When cubic SrTiO3 (Pm-3m) with Ce/(Ce+Ti) = 6.25% (1.0×10²¹ cm⁻³) (periodic array of neutral dopants, at the undoped r2SCAN lattice, no spin-orbit coupling) is calculated with TASK on r2SCAN geometries (remark: not checked against measurements; forms that distort the whole host were lower), the mean energy of the Ce f level in the conduction band (above the valence band edge) is 3.78 eV, the bottom of the Ce f level in the conduction band (above the valence band edge) is 3.30 eV, the top of the Ce f level in the conduction band (above the valence band edge) is 4.35 eV, the filling of the Ce f level in the conduction band is 0.0 % and the share on Ce of the Ce f level in the conduction band is 60 %.